At the DFT (r2SCAN) level, Mn2Al5 [Cmcm] shows a volume of 14.7 Å³ per atom.
At the hybrid DFT (HSE06) level, CuInS4Si [Cmcm] shows a calculated band gap of 0.83 eV.
At the DFT (r2SCAN) level, the (011) surface plane of GaGe3Ir4 [Pm] (remark: on the GaGe side of (011), with the saddle 0.04 eV below the gas) shows a barrier to splitting gaseous H2O in r2SCAN of 0.00 eV.
According to DFT-PBEsol, the (111) surface plane of MoO4Rb2 [Pnma] (remark: perhaps lowered by a distortion) has a surface energy of 0.22 J/m².
At the DFT-PBEsol level, C in an interstitial position (C_i) in Ni3Si2 [Pnma] shows a binding energy of one added C atom of -2.57 eV, a volume that one added C atom takes up of 4.5 Å³ and a change of the cell's net moment with one C atom added of 0.00 μB.
According to DFT (r2SCAN), the (011) surface plane of ordered Sn0.1Si0.9 [P2/c] has a surface energy of 1.35 J/m².
According to an optimally tuned hybrid with spin-orbit coupling, CsCuSe3Zr [Cmcm] has a calculated band gap of 1.29 eV.
At the r2SCAN+rVV10 level, the (210) surface plane of CaCdIn4S4Se4 [F-43m] (remark: perhaps lowered by a distortion) shows a surface energy of 0.52 J/m².